| Formula | Symmetry | System | Functional | Remark | Result |
|---|---|---|---|---|---|
| Zn₂InTaN₄ | Pmn2₁, orthorhombic | temperature: 300 K | DFT (r2SCAN) | - | median phonon mean free path for heat conduction 180 nm; median speed of heat-carrying phonons 2.6 km s⁻¹; median phonon lifetime (heat-carrying modes) 57 ps |
| NbOF3 | P212121 | - | hybrid DFT (HSE06) | - | high-frequency dielectric constant ε∞ 2.94; index of refraction 1.71; birefringence Δn 0.156; R (below Eg) 0.069; αel 6.23 Å³ per formula unit |
| sodium hydrogen phosphoramidate (NaPO₃NH₃) | P6₃, hexagonal | - | DFT (r2SCAN) | - | mean onsite force constant of the sodium atoms 53 N/m; mean onsite force constant of the phosphorus atoms 1032 N/m; mean onsite force constant of the oxygen atoms 343 N/m; mean onsite force constant of the nitrogen atoms 852 N/m; mean onsite force constant of the hydrogen atoms 237 N/m |
| TlLuTe₂ | R-3m, rhombohedral | p-type carriers | r²SCAN+SOC | The undoped crystal's own electrons and holes change the coefficient by 10 μV/K or more up to 10¹⁸ per cm³ at 900 K, and the second set's often at heavier doping and lower temperature too. Those values hang on the gap, and on giving electrons and holes the same relaxation time. r2SCAN usually makes a gap too narrow. HSE06 gives these bands a gap of 0.79 eV | thermopower at 300 K for a doping level of 1e+18 cm⁻³ 286 uV/K; thermopower at 300 K for a doping level of 1e+19 cm⁻³ 116 uV/K; thermopower at 300 K for a doping level of 1e+20 cm⁻³ 33 uV/K |
| Mn₇Pd₉ | I4/mmm, tetragonal | temperature: 300 K | DFT (r2SCAN) | metallic, and in good metals electrons carry most of the heat; the lattice part leaves out scattering by electrons, so may be too high | carrier thermal conductivity LσT at 300 K calculated with PBEsol 56 W m⁻¹ K⁻¹; phonon thermal conductivity along the a axis 5.4 W m⁻¹ K⁻¹; LTC along the b-axis 5.4 W m⁻¹ K⁻¹; lattice thermal conductivity κl in the c direction 6.3 W m⁻¹ K⁻¹ |
| Sm₄O₄Se₃ | Amm2, orthorhombic | - | DFT (r2SCAN) | - | gravimetric heat capacity at constant volume (298 K) 0.266 J/(g K) |
| SrInF₅ | C2/c, monoclinic | temperature: 300 K | DFT (r2SCAN) | - | median phonon mean free path for heat conduction 7.9 nm; median speed of heat-carrying phonons 2.6 km s⁻¹; median phonon lifetime (heat-carrying modes) 2.8 ps |
| HfAuIn | F-43m, cubic | - | DFT (r2SCAN) | - | high-frequency dielectric constant ε∞ 18.8; ionic contribution to the dielectric constant 3.05; index of refraction 4.34; birefringence Δn 0.000; R (below Eg) 0.391; αel 13.6 Å³ per formula unit |
| periclase (magnesium monoxide) | - | conduction electrons | HSE06+SOC | - | thermopower at 600 K for a doping level of 1e+18 cm⁻³ -452 uV/K; thermopower at 600 K for a doping level of 1e+19 cm⁻³ -258 uV/K; thermopower at 600 K for a doping level of 1e+20 cm⁻³ -96 uV/K |
| Ba₄PdTi₂O₁₀ | Cmce, orthorhombic | - | DFT (r2SCAN) | - | rms displacement of Ba along the a axis at 298 K 0.083 angstrom; √⟨u_b²⟩ of Ba at 298 K 0.079 angstrom; rms displacement of Ba along c at 298 K 0.104 angstrom; rms displacement of Pd along the a axis at 298 K 0.061 angstrom; √⟨u_b²⟩ of Pd at 298 K 0.068 angstrom; rms displacement of Pd along c at 298 K 0.061 angstrom |
| Sr5V3O13 | P63/m | - | DFT (r2SCAN) | - | average volume per atom 15.5 Å3/atom |
| MgZr₂ | R-3m, rhombohedral | - | DFT (r2SCAN) | - | bulk resistivity at room temperature 58.0 micro-ohm cm |